Computed values

formula & case & method & remark & minimum S-Ru distance between adsorbate S and surface Ru [Å] \\
\hline
H2S adsorption complex on clean Ru(0001) & not dissociated, surface concentration 0.99E14 cm-2 & vdW-DF2 & at best metastable, as a reacted form is lower in r2SCAN+rVV10 & 2.48 \\